Calculations on Mg$_{14}$CrBi in No. 38 with DFT (r2SCAN) yield a magnetic moment per atom of 0.00 μ_B/atom. With DFT (r2SCAN), we obtain for PbCrPa$_{2}$O$_{8}$ in No. 65 a magnetic moment per atom of 0.00 μ_B/atom. With DFT (r2SCAN), we obtain for Ca8Ag2Ga in Cm a magnetic moment per atom of 0.00 μ_B/atom. Calculations on YCo2Sb2 in I4/mmm with DFT (r2SCAN) yield a magnetic moment per atom of 0.35 μ_B/atom. With DFT (r2SCAN), we obtain for RhTi$_{3}$Se$_{6}$ in No. 148 a magnetic moment per atom of 0.00 μ_B/atom. Calculations on Ba$_{2}$PbOs$_{3}$O$_{12}$ in No. 8 with DFT (r2SCAN) yield a magnetic moment per atom of 0.00 μ_B/atom. With r²SCAN+rVV10, we obtain for K4Ce3TiS8 in R-3m a magnetic moment per atom of 0.25 μ_B/atom. Calculations on Ti7Cr6 in C2/m with DFT (r2SCAN) yield a magnetic moment per atom of 0.00 μ_B/atom.